Task: estimate the r2SCAN+rVV10 result for the Nb$_{5}$S$_{2}$(110) surface in I4/mmm (11.8 Å film).
Answer: WF 4.17 eV

Task: estimate the PET-MAD-S 1.6 (machine-learned potential) result for the (001) surface of TaIrSi in Pnma (7.3 Å film).
Answer: surface energy 2.93 J/m²